Computed values

compound & symmetry & system & method & remark & result \\
\hline
orthorhombic Ca$_2$Si & Pnma, #62 & Li substituting for Ca, multiplicity 4, Wyckoff letter c, fractional position 0.15, 0.25, 0.58 & r²SCAN with HSE06 band edges & - & (−/0) CTL above the VBM 0.01 eV; (−/0) CTL below the CBM 0.70 eV \\
rhombohedral Ca$_3$SiO$_5$ & - & Li substituting for Ca, crystallographic site 9b, atomic coordinates (0.18, 0.82, 0.55) & DFT-HSE06 & further charges may be stable; The perfect crystal gains by a distortion that a defect or a carrier set off in another calculation, so it is probably unstable at 0 K, and these numbers are for the undistorted form & (−/0) CTL above the VBM 0.88 eV; (−/0) CTL below the CBM 3.94 eV \\
SrCuScS3 & Cmcm & interstitial H & r²SCAN with HSE06 band edges & - & (−/+) CTL above the VBM 1.52 eV; (−/+) CTL below the CBM 0.37 eV \\
Ba3TiS5 & I4/mcm & interstitial S & r²SCAN+rVV10 with HSE06 band edges & - & (+/2+) CTL above the VBM 0.03 eV; (+/2+) CTL below the CBM 2.18 eV; (0/+) CTL above the VBM 0.32 eV; (0/+) CTL below the CBM 1.89 eV; (2−/0) CTL above the VBM 1.93 eV; (2−/0) CTL below the CBM 0.27 eV \\
RbMgAsI6 & P312 & Li on Mg's site & DD-RSH-CAM & further charges may be stable & (−/0) CTL above the VBM 1.11 eV; (−/0) CTL below the CBM 2.91 eV \\
sodium hexafluoroscandate & P2_1/c, No. 14 & interstitial F (F_i) & r²SCAN with HSE06 band edges & - & (0/+) CTL above the VBM 1.17 eV; (0/+) CTL below the CBM 8.16 eV; (−/0) CTL above the VBM 2.57 eV; (−/0) CTL below the CBM 6.76 eV \\
CdRb$_2$CsH$_5$ & I4/mcm, #140 & Cd interstitial & DD-RSH-CAM & - & (0/2+) CTL above the VBM 3.00 eV; (0/2+) CTL below the CBM 2.28 eV; (−/0) CTL above the VBM 4.12 eV; (−/0) CTL below the CBM 1.15 eV; (2−/−) CTL above the VBM 4.29 eV; (2−/−) CTL below the CBM 0.99 eV \\
Ta$_2$Ca$_4$O$_9$ & P2$_1$/c, #14 & Ta antisite on the Ca site, 2d site at (0.5, 0, 0.5) & r²SCAN with HSE06 band edges & further charges may be stable & (2+/3+) CTL above the VBM 4.69 eV; (2+/3+) CTL below the CBM 0.88 eV; (+/2+) CTL above the VBM 4.86 eV; (+/2+) CTL below the CBM 0.72 eV; (0/+) CTL above the VBM 4.97 eV; (0/+) CTL below the CBM 0.61 eV \\